Simulation summary

[optB88-vdW//rev-vdW-DF2] BH3 adsorbed on Ru(10-15) precovered with 2.4 Me-amd per nm², 1.69 nm² cell, Me-amd: N,N'-dimethylacetamidinate (remark: the same calculation in rev-vdW-DF2 missed its lab check on clean surfaces; the clean surface's cell may differ in width): shift in adsorption energy vs. the clean surface (positive if weaker) = 0.18 eV
[rev-vdW-DF2] MoO2F2(ads) on B-precovered Mo(110) with an B areal density of 23.2 × 10^14 cm⁻², supercell area of 1.12 nm² (remark: this method missed its lab check on clean surfaces; it may split as it lands): shift in adsorption energy vs. the clean surface (positive if weaker) = 2.23 eV